Calculated properties

amorphous InGaZnO4 of low density (4.75 g/cm³), Ga atom (bonded to 5 O at 1.86 to 2.17 Å), defect-free, quenched sample 7 by LAK on r2SCAN geometries (remark: such values missed their lab check; a learned potential made the glass) → ⁷¹Ga quadrupolar coupling constant C_Q 14.2 MHz
CH3-terminated amorphous SiO2 (4.1 Si-CH3 nm⁻²), F atom (in F2N; bonded to N; one of 2 alike) of reacted NF3 (split into CH3F2N (with CH3 from the slab, with no bond to the surface) and F (on Si)), coverage = 0.69/nm2 by r2SCAN ΔSCF on r2SCAN+rVV10 geometries (remark: its lab check passed, but had no case like this; one small patch, and a learned potential made the glass; other products may be lower) → BE(F 1s) relative to E_vac of the surface prior to adsorption (single-line experimental calibration) 692.47 eV
Ru(0001) slab with an ordered (2×2) overlayer of O adatoms in threefold hcp positions (¼ monolayer), C atom (bonded to 3 H and Si; C-Si 1.89 Å) of intact adsorbed SiMe3(NEt2), coverage = 0.99/nm2 by r2SCAN on r2SCAN+rVV10 geometries → ground-state Bader charge of C -0.74 e, Bader atomic charge q(C) in the core-hole final state, hole charge counted -1.46 e, gain in QTAIM electron population of the adsorbate due to the core hole (exaggerates the charge transfer) 0.37